First-principles data

SiH3SiH* → SiH3* + SiH* on the Si-terminated C49-TiSi2(021) surface (a < c < b) by harmonic transition-state theory on rev-vdW-DF2 (remark: this method missed its lab check on barriers) => log10(kf/s⁻¹) at 200 °C 8.3, log10(kf/s⁻¹) at 300 °C 9.2, log10(kf/s⁻¹) at 400 °C 9.8, common logarithm of the rate constant of the back reaction in s⁻¹ per site, at 300 °C and unit coverages 3.4
gaseous Ni(NH2)2, name: diamidonickel by binary-encounter-Bethe (BEB) theory on Hartree-Fock orbitals with an ωB97M-V threshold (remark: not checked against measurements; its ionization threshold is unsure; Hartree-Fock's electronic state may differ from DFT's) => total EI cross section (10 eV) 0.128 Å², total EI cross section (12 eV) 0.603 Å², total EI cross section (15 eV) 1.44 Å², total EI cross section (20 eV) 3.01 Å², total EI cross section (30 eV) 5.33 Å², total EI cross section (50 eV) 7.48 Å²
amorphous oxide with a metal composition of In:Ga:Zn = 2:3:1, O atom (bonded to 1 In, 2 Ga and 1 Zn; 2.49 Å from the defect) at an O vacancy holding one H (charge +1; as H on metal; the missing O was bonded to 1 In and 2 Ga; nearest metals Ga at 1.8 Å, In at 2.2 Å, Ga at 2.9 Å, Ga at 3.4 Å and Ga at 3.6 Å) by r2SCAN meta-GGA (remark: such values missed their lab check; a learned potential made the glass; includes a lasting rearrangement of the glass) => nuclear quadrupole coupling constant C_Q of ¹⁷O 2.74 MHz, asymmetry parameter η of the electric field gradient tensor 0.35
the gas-phase dissociative ionization e⁻ + EtCHO → CH3CHCHO + H⁺ + 2 e⁻, parent molecule: propanal by PBE0-D3(BJ)//ωB97X-D3(BJ) => 0 K thermochemical threshold energy 17.24 eV
the gas-phase reaction Al(dmap)Cl2 → Al(dmap)Cl + Cl, dmap: 1-dimethylamino-2-propoxide by a collision-limit estimate on CCSD(T)//PBE0-D3(BJ) with Lindemann falloff (remark: not checked against measurements) => log10 of the upper-bound first-order rate constant (s⁻¹) at 300 °C under 100 Pa of N2 -30.4
a-Si2N2O with NH2, OH and NH surface densities of 1.7, 3.4 and 3.4 nm⁻², methylsilane adsorbed, 1.18 nm² cell, gas at 10 Pa by transition-state theory on rev-vdW-DF2//r2SCAN+rVV10 (remark: not checked against measurements; one patch of a glass that a learned potential made; the slab has a lower form) => base-10 logarithm of the equilibrium fractional coverage of the intact adsorbate at 250 °C, without reactions -8.2
interstitial H defect in the near-interface region of a HfO2/SiO2/Si0.75Ge0.25(001) stack with the Si0.75Ge0.25 strained to match Si, 6.6 Å into the Si0.75Ge0.25 from interface 4, the lower (001) face of Si0.75Ge0.25 against SiO2, bonded to 2 Si at charge +1, bonded to 1 Si at charge -1 by HSE06 hybrid DFT (remark: one site in one model; this method missed its lab check) => effective correlation energy U_eff at charge state 0 -0.38 eV
4H-SiC/SiO2 heterostructure formed on the polar faces, Si atom (bonded to 1 H at 1.48 Å and 3 C at 1.86 to 1.88 Å; bonded to the added H; 0.9 Å into the 4H-SiC from the interface at the Si face (0001) of 4H-SiC) at interstitial H (charge 0; spin moment 1 μB; 0.6 Å into the amorphous SiO2 from the interface at the Si face (0001) of 4H-SiC) in a stack by PBEsol ΔSCF on HSE06 geometries (remark: atoms' shifts narrowly missed their lab check; one small model of the interface; the mean of any spin-split line; the frozen core made Si's shifts 12% too large in test molecules) => defect-induced shift in the Si 2p binding energy of the same atom -0.25 eV
MoBr4 (g) + 2 BH3 (g) = Mo (s) + 2 BHBr2 (g) + 2 H2 (g) by optB88-vdW//rev-vdW-DF2 (remark: this method missed its lab check, putting depositions too far uphill) => reaction energy (electronic) -1.96 eV, reaction free energy at 200 °C with each gas at 1 bar -2.47 eV, reaction free energy at 300 °C with each gas at 1 bar -2.56 eV, reaction free energy at 400 °C with each gas at 1 bar -2.64 eV
bare Ru(0001), reaction RuO4 → RuO3* + O* at a full inhibitor layer of HCOOH (bound by HCOOH → CHO2* + ½ H2; 7.6 per nm²), 1.57 nm² cell by rev-vdW-DF2//r2SCAN+rVV10 (remark: not checked against measurements; other bonds change too) => ΔE_rxn (separated reactants → adsorbed products) -0.45 eV
CH3CCH* on the Ni-terminated δ-Ni2Si(100) surface (axes b < a < c) by detailed balance with unit sticking on r2SCAN+rVV10//rev-vdW-DF2 (remark: the same calculation in rev-vdW-DF2 missed its lab check on binding energies) => log10 of the desorption rate constant in s⁻¹ at 200 °C -6.0, log10 of the desorption rate constant in s⁻¹ at 300 °C -2.0, log10 of the desorption rate constant in s⁻¹ at 400 °C 0.8
InAs [F-43m], Y on In's site at the antiphase boundary on (110), after sliding sideways from the ideal structure, charge 0 by PBEsol on r2SCAN geometries (remark: not checked against measurements; the reference site may not be converged) => ΔE_seg (site adjacent to the fault plane, nearest position, negative = segregation favored) 0.739 eV, ΔE_seg (most favorable site near the fault, negative = segregation favored) -0.078 eV
wurtzite AlN with Gd on 41.7% of the cation sites, stress-free, one quasi-random Al28Gd20N48 cell, single domain by r2SCAN+rVV10 => e33^clamped-ion -0.60 C/m2, internal-strain contribution to the piezoelectric constant e33 2.50 C/m2, clamped-ion elastic stiffness C33 331 GPa
antipolar orthorhombic (Pbca) HfO2 with Sc on 6.25% of cation sites, compensating vacancies on 1.56% and uncompensated vacancies on 3.12% of O sites, stress-free, one quasi-random Hf30Sc2O61 cell by r2SCAN+rVV10 => effective CN of Sc 5.9, average length of bonds to Sc 2.126 Å, effective CN of Hf 6.5, average length of bonds to Hf 2.127 Å, effective CN of O 3.4, average length of bonds to O 2.127 Å
SiO2 (amorphous), one NO molecule, at one cell's lowest site, centred 3.02 Å from the nearest atom of the undisturbed glass, closest contact N to O 2.86 Å by r2SCAN+rVV10 (remark: not checked against measurements; a learned potential made the glass; the search can miss sites where the gas takes an electron or reacts) => solution energy E_sol (gas-phase reference, negative = bound) -0.36 eV, change in zero-point energy on dissolution 0.03 eV
N on O's site in amorphous In-Ga oxide (In:Ga = 3:1), at an O site originally bonded to Ga at 1.89 Å, Ga at 1.98 Å, In at 2.15 Å, In at 2.45 Å, Fermi level at the conduction band minimum, against ½N2 and ½O2 by HSE06 (relaxed in HSE06) (remark: a learned potential made the glass; not checked against measurements, and a related check on crystals missed; one site in one model) => E_form, charge state +1 4.71 eV, E_form, charge state 0 4.77 eV, E_form, charge state -1 4.03 eV